Calculated properties

DFT-r2SCAN predicts that orthorhombic Ba₃Ag₉Zn₂ in Immm has a first-neighbor distance r(Ag–Zn) of 2.69 Å, a NN Ag–Ag separation of 2.77 Å and a first-neighbor distance r(Ba–Ag) of 3.36 Å.

DFT-r2SCAN gives orthorhombic LaPu₂O₆ in Immm a first-neighbor distance r(Pu–O) of 2.28 Å and a first-neighbor distance r(La–O) of 2.45 Å.

DFT-r2SCAN predicts that orthorhombic CaGa₆Al₂ in Immm has a NN Ga–Ga separation of 2.57 Å, a first-neighbor distance r(Ga–Al) of 2.65 Å and a first-neighbor distance r(Ca–Ga) of 3.07 Å.

DFT-r2SCAN predicts that monoclinic La₄CoGa in C2/c has a first-neighbor distance r(La–Co) of 2.66 Å and a first-neighbor distance r(La–Ga) of 3.15 Å.

DFT-r2SCAN gives tetragonal HfTiSi₂As₂ in P4mm a NN Si–Si separation of 2.49 Å, a first-neighbor distance r(Ti–As) of 2.65 Å and a first-neighbor distance r(Hf–As) of 2.71 Å.

DFT-r2SCAN gives orthorhombic LaScNi₂Si₄ in Amm2 a first-neighbor distance r(Ni–Si) of 2.18 Å, a NN Si–Si separation of 2.37 Å, a first-neighbor distance r(Sc–Si) of 3.00 Å and a first-neighbor distance r(La–Si) of 3.06 Å.

DFT-r2SCAN predicts that orthorhombic SrPdZn₄ in Pmma has a first-neighbor distance r(Pd–Zn) of 2.44 Å, a NN Zn–Zn separation of 2.73 Å and a first-neighbor distance r(Sr–Pd) of 2.97 Å.

r2SCAN+rVV10 gives monoclinic La₄AsPSe₂ in P2/m a first-neighbor distance r(La–P) of 2.98 Å, a first-neighbor distance r(La–As) of 3.02 Å and a first-neighbor distance r(La–Se) of 3.08 Å.